Calculated properties

Cu (space group Fm-3m, cubic), foreign Ag atom on the (111) crystal face, Ag adatom bound to the {100}-microfaceted (A) step of unreconstructed (557), terrace width 12.4 Å, Ag spacing 7.6 Å along the step by PBEsol → z − z(unrelaxed step edge) 0.05 Å, lateral offset from the unrelaxed step edge toward the lower terrace 2.20 Å, nearest Ag–Cu separation 2.57 Å
Ru (space group P63/mmc), adsorbed atomic C on the (0001) surface, unreconstructed, with the B step (close-packed, with a triangular microfacet), on the vicinal (01-19) surface with terraces 10.5 Å wide on average, between A and B steps in turn, one C per 8.1 Å of step, with C at the step, bonded to 1 Ru of the step's edge, 1 Ru of the terrace and 2 Ru of the step's foot by PBEsol → z − z(unrelaxed step edge) -0.77 Å, lateral offset from the unrelaxed step edge toward the lower terrace 1.69 Å, nearest C–Ru separation 1.94 Å
Ni (space group Fm-3m, cubic), atomic O adsorbate on the (111)-oriented surface, stepped (557) surface, no reconstruction, close-packed A steps separated by 12.0 Å terraces, O adsorbed every 7.3 Å along the step in a threefold hcp site formed by 2 terrace and 1 step-bottom Ni atoms by PBEsol → z − z(unrelaxed step edge) -0.80 Å, lateral offset from the unrelaxed step edge toward the lower terrace 2.95 Å, nearest O–Ni separation 1.81 Å